Simulation summary

formula  symmetry  case  measured  theory  result
LaZrAs  I4/mmm  no spin  -  DFT (r2SCAN)  shear modulus 33 GPa; Young's modulus 86 GPa
Cl7 Na1 Ni1 Ti1  P-1, No. 2  -  -  DFT-PBE  largest atomic moment 1.44 μB; magnetisation 0.04 T; lead of parallel spins over the best other order 10 meV per magnetic atom
Mg2 Mn1 O6 W1  P-1, No. 2  -  -  r²SCAN+U  formation energy -2.54 eV/atom
As2 Ba4 O1  Cmce, No. 64  -  -  DFT (r2SCAN)  electronic permittivity by r2SCAN 7.43
MnF2  P-3m1  share: 50  MnF2 (phase not stated): band gap 9.9 eV (polymorph uncertain)  PBE0 with 50% exact exchange  band gap by PBE0 with 50% exact exchange 8.35 eV
B1 Se3 Tl1  Cc, No. 9  -  -  a fit to the RPA's screening (on r²SCAN's bands)  inverse range of the screening 1.19 Å⁻¹
Ca2 Pt1 Si1  Amm2, No. 38  -  -  DFT-PBE  density 5.09 g/cm³; energy above competing phases 43 meV/atom; cohesive energy 4.25 eV/atom; states at Fermi level 0.58 per eV per atom
Cr1 I2  C2/m, No. 12  -  formation enthalpy -158.2 kJ/mol, or -0.5465 eV/atom (monoclinic, 298 K)  r²SCAN+rVV10  formation energy -0.57 eV/atom
Gd2 Sb1  I4/mmm, No. 139  -  -  DFT (r2SCAN)  shear modulus 26 GPa; Young's modulus 68 GPa
NaYMn2O6  R32  -  -  DFT (r2SCAN)  net magnetic moment 0.00 μB/atom
Mg1 P4 Si1 Sr3  C2, No. 5  -  -  DFT (r2SCAN)  density 3.20 g/cm³; energy above competing phases 50 meV/atom; cohesive energy 3.89 eV/atom
S4 Ta1 W1  Pm, No. 6  -  -  r²SCAN+rVV10  volume 18.7 Å³/atom
KBaFe2O4  I-4  -  -  DFT (r2SCAN)  density 4.82 g/cm³; cohesive energy 4.89 eV/atom
H8 La2 Sr1  I4/mmm, No. 139  -  -  DD-RSH-CAM with spin-orbit coupling  calculated excess of the least direct gap over the band gap by DD-RSH-CAM 1.57 eV
Co1 Ge1 Li2 O4  Pmn21, No. 31  -  -  r²SCAN+U  largest atomic moment 2.51 μB; magnetisation 0.00 T; lead of parallel spins over the best other order -4 meV per magnetic atom
Cs2TiS4  C2221  -  -  r²SCAN+rVV10  net magnetic moment 0.00 μB/atom
F4 Lu1 Rb1  R-3m, No. 166  -  -  DFT (r2SCAN)  volume 16.4 Å³/atom
In2 Mn3 O8  C2, No. 5  -  -  DFT-PBE  formation energy -1.59 eV/atom
C1 Ce1 Mg8  P4/nmm, No. 129  -  -  DFT (r2SCAN)  formation energy -0.03 eV/atom
I6 Pd1 Te2  P-1, No. 2  -  -  r²SCAN+rVV10  lattice energy 208.6 kJ/mol
LiAgCl2  P63mc  -  -  DFT (r2SCAN)  volume 19.2 Å³/atom
marcasite-type MnSb2  Pnnm, No. 58  -  -  DFT (r2SCAN)  net magnetic moment 0.00 μB/atom
GdPdIn  P-62m  -  -  DFT (r2SCAN)  mean binding energy of H in the voids 0.44 eV per atom; swelling on filling with H 1.9 %; H atoms taken up per formula unit 0.67; energy above rivals once filled with H -2 meV per atom; mean binding energy of the H that fills it 0.44 eV
Mn4 P3 Zr2  P-62m, No. 189  -  -  DFT (r2SCAN)  density 6.56 g/cm³; energy above competing phases 26 meV/atom; cohesive energy 4.73 eV/atom; states at Fermi level 0.44 per eV per atom